Simulation summary

Crystal  Symmetry  Method  Result
Y2SH4  R-3m  r2SCAN+D3(BJ)  static ε_r 16
AlGaO₃  R3c  PET-OMAD-S (machine-learned potential)  bulk modulus B_0 224 GPa